Simulation summary

When Ga_In in Bi2Te3-type indium sesquitelluride (1 of 14 replaced) is calculated with HSE03, the mean density of states in a window of roughly ±0.4 eV centred on E_F is 0.265 states/eV per atom.